DFT results

Formula & Symmetry & Functional & First-step weight loss due to F2 release [%] \\
\hline
Ag3F8 & P21/c & DFT-r2SCAN & 2.2 \\
AlF7Mn & C2221 & r2SCAN+U & 8.8 \\
AlSnF7 & Imma & DFT-r2SCAN & 6.8 \\